With MACE-MPA-0 (machine-learned potential), we obtain for orthorhombic Na₂La₂Sb₂O (Imm2, No. 44) a bulk modulus of 48 GPa.